Computed values

SrAl12 in C2/m / HSE / near-Fermi-level density of states (DOS, window half-width ≈ 0.4 eV): 0.365 states/eV per atom
HfNiSi2 in P4/nmm, Pt substituting for Ni, 1 in 8 / r²SCAN / energy of substitution: 0.0 eV
Ca2SnGeSe4 in P2/m, Al(Ge), 1 in 4 / GGA-PBEsol / energy of substitution: 0.1 eV
RuAl2(001) in I4/mmm, 12.6 Å film / revTPSS / surface energy γ: 1.9 J/m²
Ti3V2CrC6 in C2/m, Hf substituting for Ti (site 1 of 2), 1 in 6 / GGA-PBEsol (remark: doubtful) / near-Fermi-level density of states (DOS, window half-width ≈ 0.4 eV): 0.413 states/eV per atom / degree of spin polarisation around EF: 0.17 % / net spin magnetization integrated over the cell: 0.114 μ_B / largest single-site spin moment (m_max): 0.768 μ_B
Ti4Ru5Ga in P4/mmm, Si(Ga), 1 in 4 / r²SCAN / near-Fermi-level density of states (DOS, window half-width ≈ 0.4 eV): 0.239 states/eV per atom
Al8C3N4 in R-3m, Ta(Al) (next to 3 C), 1 in 24 / r²SCAN / cell parameter a: 3.236 Å / unit-cell edge length c: 54.91 Å / average distance from the dopant site to its 3 nearest neighbors: 1.979 Å / volume change per atom: 0.601 %
RuNi2Cu2 in R-3m / DFT-LDA / near-Fermi-level density of states (DOS, window half-width ≈ 0.2 eV): 0.871 states/eV per atom
Al3InSe4 in Cm / r2SCAN+D3(BJ) / orientationally averaged effective hole mass (harmonic average): 0.433 m_e / excess enthalpy over a mechanical mixture of P63/mmc InSe and P63/mmc AlSe: 3.422 meV/atom
Bi2InSbTe6 in Imm2 / HSE / near-Fermi-level density of states (DOS, window half-width ≈ 0.2 eV): 0.472 states/eV per atom
Mg6SeSTe4 in Cm / WC (remark: doubtful: it includes the strain energy of another functional's geometry) / E_form: -1.0 eV per atom
Mg3PdZn in C2/m, (110) surface, 8.7 Å film / HSE (remark: doubtful) / near-Fermi-level density of states (DOS, window half-width ≈ 0.2 eV): 0.301 states/eV per atom
SrCoAsO6 in P312, F(i) (q = 0), 27-atom cell / PBEsol+U / net spin magnetization integrated over the cell: 7 μ_B / largest single-site spin moment (m_max): 3.383 μ_B
Hf3Ti4C2N5 in R3m, Zr(Hf) (site 2 of 3), 16.7% Zr / MS1 / near-Fermi-level density of states (DOS, window half-width ≈ 0.4 eV): 0.322 states/eV per atom
ordered CdS0.5Te0.5 in I-42d / r²SCAN / elastic constant C33: 61.42 GPa / elastic constant C44: 23.25 GPa / Poisson's ratio (Hill): 0.357 / aggregate compressional wave velocity VP: 3.631 km s⁻¹ / transverse sound velocity vt of the polycrystalline aggregate: 1.710 km s⁻¹ / elastic-constant Debye temperature TD: 184.5 K
HfTi5C3 in C2/m, neutral Ti vacancy (site 3 of 4), 36-atom cell, from the pure elements / HSE (remark: doubtful: it includes the strain energy of another functional's geometry) / defect formation enthalpy ΔHf: 5.3 eV